Computed values

- Mg3ZnSn2Si2O12 [P1]: LAK (remark: doubtful: the cell isn't fully relaxed) conduction-band effective mass 0.39 m_e
- defect pyrochlore TlTaO3: PBEsol conduction-band effective mass 0.32 m_e
- ScCsTe2O8 [P-3m1]: r2SCAN conduction-band effective mass 0.59 m_e
- C4H5N3O2 [P1], at 2 GPa: vdW-DF-cx (remark: doubtful) conduction-band effective mass 2.98 m_e
- krypton [Fm-3m, #225]: mBEEF conduction-band effective mass 0.54 m_e [observed: Kr (solid, Fm-3m): electron mass 0.5 m_e (from Wannier series of methyl iodide impurity, impurity absorption spectra)]
- BePb3S4 [I-42m, #121]: LDA (remark: doubtful: the gap is so narrow that the bands may be inverted) conduction-band effective mass 0.92 m_e
- ilmenite-type zinc metasilicate, under biaxial strain of +1% in the (10-10) plane: r2SCAN conduction-band effective mass 0.36 m_e
- Mo2SSeTe2 [R3m, #160]: GAM conduction-band effective mass 0.99 m_e
- strontium trisulfide [Aea2, #41], under biaxial strain of -1.2% in the (001) plane: PBEsol (remark: doubtful: two programs disagree under PBEsol) conduction-band effective mass 0.66 m_e
- Al4InP2Sb3 [Imm2], +0.75% uniaxial strain along [001]: PBEsol conduction-band effective mass 0.14 m_e
- wurtzite cuprous hydride, under biaxial strain of +2.4% in the (0001) plane: TPSS conduction-band effective mass 0.17 m_e
- scheelite-type YVO4 [I41/a]: rSCAN (remark: doubtful) conduction-band effective mass 3.17 m_e
- InSb3STe5 [Cm, #8]: HSE06 conduction-band effective mass 0.20 m_e
- distrontium divanadate [Cmcm, #63], at the lattice parameters of Sr2Ta2O7: PBEsol conduction-band effective mass 1.64 m_e
- Sn2Te5 [C2/m]: r2SCAN conduction-band effective mass 0.19 m_e
- Sr3CaZn4O8 [Pm, #6]: r2SCAN conduction-band effective mass 0.34 m_e
- Cs2MgGeS4 [I-42m, #121]: BLYP+D3 (remark: doubtful) conduction-band effective mass 0.51 m_e
- C2Cl2FNS [P212121], +2.4% biaxial strain in the (001) plane: LDA (remark: doubtful: the differences between the cells may be largely numerical noise or rounding) conduction-band effective mass 3.28 m_e
- C2F3N [P2_1/c, #14], at 1.5 GPa: LDA (remark: doubtful) conduction-band effective mass 2.96 m_e
- Ca2MnO3 [Immm], +1.2% uniaxial strain along [010]: PBEsol conduction-band effective mass 1.32 m_e
- C9H3I2NO2S [C2/c]: HSE06+D3(BJ) (remark: doubtful) conduction-band effective mass 5.11 m_e
- HgBe7S5Se3 [P3m1]: r2SCAN conduction-band effective mass 0.92 m_e
- In2Sc3GaN6 [Pm]: r2SCAN conduction-band effective mass 0.28 m_e
- double perovskite Sr2AlTaO6 [Fm-3m]: vdW-DF3-opt2 conduction-band effective mass 0.82 m_e